Crystal, System, Functional, Remark, Result
single tantalum atom on the (100) face of platinum, -, r²SCAN+rVV10, -, d_min(adatom–Pt) at the saddle point of the lowest-energy hopping path 2.29 angstrom; zTS − z_top(clean) for the lowest-barrier hop 1.64 angstrom; net atomic charge from Bader analysis at the saddle of the easiest hop 1.35 e; adatom spin moment magnitude (Hirshfeld) at the lowest-barrier hopping saddle point 0.00 Bohr magnetons
inward diffusion of O at the Al/Ru-terminated RuAl(110) surface, "the most weakly bound atom of an adsorbed layer of 10.5 O atoms/nm² (8 per cell), with the others left on the surface, from its most stable site up to 2.15 Å deep to that 2.15 to 4.3 Å deep", RPBE on rescaled rev-vdW-DF2 geometries, not checked against measurements, overall barrier height excluding zero-point energy 1.70 eV
(100) slab in vacuum with 7 cation layers cleaved from bulk rock-salt MgO (space group Fm-3m), "p(3×3), clean surfaces, 1 Be on Mg sites per 79 Å², dopants in the top cation layer", LDA on r²SCAN+rVV10 geometries, not checked against measurements, solution energy (taking up wurtzite BeO and giving off rock-salt MgO) 1.516 eV per Be; doping-induced shift of the dopant-side vacuum level relative to the far-side vacuum level 0.26 eV
a-InGaZnO (In:Ga:Zn = 3:2:1), "In atom (bonded to 6 O at 2.15 to 2.36 Å), quenched sample no. 8, free of defects", r2SCAN meta-GGA, "such values missed their lab check, which had only other elements; a learned potential made the glass", ¹¹⁵In quadrupole coupling C_Q (eQV_zz/h) -243 MHz; quadrupole asymmetry parameter η 0.65